formula; symmetry; system; theory; remark; result
KH2PO3Se; Cm, #8; +3.6% shear strain between [100] and [010]; HSE06@PBE; -; calculated band gap 5.09 eV
LaFe2Si; P63/mmc, #194; -; r²SCAN; -; "transverse speed of sound in a polycrystal 2.303 km/s; elastic Debye temperature 287.3 K"
Ta2MoOs; Fm-3m, #225; on the lattice of Ta2MoFe; r²SCAN; doubtful; elastic constant C12 210.1 GPa
CaAu2Se2; P-3m1, #164; -; PET-OMAD-S (machine-learned potential); without LO-TO splitting; highest zone-center phonon 185 cm-1